Task: estimate the r2SCAN result for IrIn3(010) surface in Pnma, no. 62 (8.3 Å thick) (remark: doubtful).
Answer: density of electronic states g(E) within roughly 0.2 eV on either side of the Fermi level 0.467 states/eV per atom

Task: estimate the r2SCAN result for a neutral Sb monovacancy (V(Sb)) (5-fold site) in Sr2YRh4Sb3 in P-4m2, no. 115 (30-atom supercell, referenced to the pure elements).
Answer: energy of formation 3.77 eV

Q: What does OFR2 give for a Co-for-Rh substitution (Co(Rh)) in C15 LaRh2 in Fd-3m, no. 227 (substitution level 1/16)?
A: The density of electronic states g(E) within roughly 0.4 eV on either side of the Fermi level is 0.809 states/eV per atom.

Task: estimate the MACE-MPA-0 (machine-learned potential) result for a Cd-for-Cu substitution (Cd(Cu)) in La8CoCu2 in C2/m, no. 12 (substitution level 1/6) (remark: doubtful: it relaxed to a cell whose proportions differ from the given one's by over 8%).
Answer: substitution energy E_sub -0.09 eV

Task: estimate the PET-OMAD-S (machine-learned potential) result for Pb4Ge2TeSe5 in C2/m.
Answer: Debye temperature from elastic wave velocities 199.8 K

Q: What does r2SCAN give for a (001) surface slab of Ni2PtF8 (thickness t ≈ 8 Å (ordered-cell indices), Br substitution at the outermost F sites)?
A: The ionization energy is 6.49 eV.

Task: estimate the r2SCAN result for InGa6P7 in Imm2, no. 44.
Answer: a 3.895 Å, b 27.32 Å and lattice constant c 5.517 Å

Q: What does MACE-MPA-0 (machine-learned potential) give for Th2CuAgAs2O2 in P-4m2, no. 115?
A: The cell volume per atom is 17.4 Å³ per atom.

Q: What does MVS give for a neutral W monovacancy (V(W)) in WPdNi4 in F-43m, no. 216 (24-atom supercell)?
A: The density of electronic states g(E) within roughly 0.4 eV on either side of the Fermi level is 1.048 states/eV per atom.

Q: What does r2SCAN give for a neutral Mg monovacancy (V(Mg)) (site 1 of 3) in ordered Mg0.5Zn0.5O in Cm, no. 8 (36-atom supercell, referenced to the pure elements)?
A: The energy of formation is 9.03 eV.

Task: estimate the HISS result for zinc cyanamide (ZnCN2) in I-42d, no. 122.
Answer: calculated minimum direct energy gap 5.912 eV

Q: What does MACE-MPA-0 (machine-learned potential) give for CaMgCu in Pbcm, no. 57?
A: The Hill shear modulus is 18.23 GPa, the Hill Young's modulus EH is 46.60 GPa, the VRH Poisson's ratio is 0.278, the aggregate compressional wave velocity VP is 4.438 km s⁻¹, the S-wave velocity of the polycrystalline material is 2.461 km s⁻¹ and the Debye temperature from elastic wave velocities is 284.8 K.

Task: estimate the HISS result for a neutral Se vacancy (site 1 of 3) in TaW3S5Se3 in P1 (24-atom cell).
Answer: density of electronic states g(E) within roughly 0.4 eV on either side of the Fermi level 0.184 states/eV per atom

Task: estimate the r2SCAN result for GeSi3C3Sn in Pm, no. 6.
Answer: density of electronic states g(E) within roughly 0.4 eV on either side of the Fermi level 0.069 states/eV per atom

Q: What does rVV10 give for an As-for-Se substitution (As(Se)) (site 2 of 4) in In5Ga3Te4Se4 in P3m1, no. 156 (substitution level 1/12) (remark: doubtful)?
A: The net spin magnetization integrated over the cell is 0.333 μB and the maximum site-projected spin moment is 0.058 μB.

Task: estimate the PET-OMAD-S (machine-learned potential) result for IrGe2(110) surface in Fm-3m, no. 225 (8.4 Å thick).
Answer: surface energy σ 1.11 J/m^2